crystal, system, method, remark, lower-limit uptake-rate ratio of bare silicon to HfO2 at 400 °C (log10 scale), lower-limit uptake-rate ratio of bare silicon to HfO2 at 500 °C (log10 scale), lower-limit uptake-rate ratio of bare silicon to HfO2 at 600 °C (log10 scale), upper limit of log10 selectivity (ratio of uptake rates) for bare Si over HfO2 at 400 °C, upper limit of log10 selectivity (ratio of uptake rates) for bare Si over HfO2 at 500 °C, upper limit of log10 selectivity (ratio of uptake rates) for bare Si over HfO2 at 600 °C
"bare (100) face of silicon (asymmetric dimers, p(2×2) periodicity) versus noncrystalline HfO2 carrying 6.7 OH groups per square nanometre", "initial uptake of B2H6 with no inhibitor, precursor at 10 Pa", transition-state theory on optB88-vdW//r2SCAN+rVV10 (no better than guessing on published processes), "r2SCAN+rVV10 missed its lab check on sticking probabilities; first steps on ideal surfaces, not a film's selectivity; one patch of a glass that a learned potential made; the limits are for a further step that takes 1 s or no time; this approach missed its lab check on selectivity; uptake on HfO2 may be too low; uptake on bare Si may be too low", 1.7, 0.0, -1.3, 4.3, 3.9, 3.5